oxygen-deficient ferroelectric o-phase Hf₀.₅Zr₀.₅O₂ (Pca2_1), uncompensated, O-site vacancy fraction 1.56%, (111)-oriented film at +2% biaxial strain, single Hf₁₆Zr₁₆O₆₃ special quasirandom structure by DFT-LDA (remark: not checked against measurements) -> lattice parameter a 5.241 Å, b-axis lattice parameter 5.039 Å, c-axis length 5.038 Å